Calculated properties

DFT-PBEsol run on VZn₂Ga [P4/mmm, no. 123] finished: elastic stiffness c13 = 85.91 GPa, elastic stiffness c33 = 231.1 GPa, elastic stiffness c44 = 94.08 GPa, free-carrier plasma energy averaged over all directions = 4.180 eV, basal-plane Drude plasma energy ħω_p = 4.254 eV, c-axis Drude plasma frequency = 4.030 eV
DFT-HSE06 run on Hf4Nb3 [I4/mmm] finished: minimum optical phonon frequency ω_min at the Γ point (imaginary modes negative) = 30.34 cm^-1